Crystal	Symmetry	Functional	Result
Pb3Ge2O7	R-3c, no. 167	r²SCAN	m_h* (harmonic average over directions) 1.518 m_e
ZrTiN2H2	P4mm, no. 99	PBEsol	formation energy per atom -0.90 eV per atom